Computed values

## hexagonal GaN, O_N-V_Ga pair, charge +1, spin 3/2, about Cs symmetry, nucleus: Ga with 4 N at 1.93 to 1.94 Å, 1.93 Å from the atom with the most spin, mean of 2 alike, the lower in isotropic coupling's size of 2 such
PBEsol on HSE06 geometries results
remark: a state with opposed spins is lower; the ground state is unsure; the isotropic part lacks core polarization
isotropic ⁶⁹Ga hyperfine coupling a: -30.8 MHz
axial ⁶⁹Ga hyperfine coupling b (A∥ = a + 2b): -0.62 MHz

## zinc blende AlN with Zn on 12.5% of the cation sites and Ti on 12.5% of the cation sites, stress-free, one quasi-random Al36Zn6Ti6N48 cell
r2SCAN+rVV10 results
remark: not checked against measurements
energy relative to the wurtzite phase: 12.4 meV per formula unit